Computed values

crystal, space group, theory, VBM offset between the two spin channels [eV], absolute difference between majority- and minority-spin CBM energies [eV]
Na3PuV2Se6, "C2/m, No. 12", DFT (r2SCAN), 0.78, 1.59
Ba3PaV2O9, "Cm, No. 8", r2SCAN+U, 1.69, 0.74
Ra2CoReO6, "Fm-3m, No. 225", r2SCAN+U, 2.20, 0.28
C12H14Cl6N2Pu, P-1, r2SCAN+rVV10, 0.66, 1.02
Y3CrS6, Pnnm, DFT (r2SCAN), 0.03, 0.34
TlV5S8, "Cm, No. 8", DFT (r2SCAN), 0.12, 0.14
RbPb2NpI8, "P2/m, No. 10", r2SCAN+U, 0.35, 0.11
CsMn2O4, "Pmmn, No. 59", r2SCAN+U, 1.59, 0.79